First-principles data

[SCAN] WIr2Co (space group I4/mmm) (remark: doubtful: it includes the strain energy of another functional's geometry): energy relative to the Amm2 structure = 6.12 meV/atom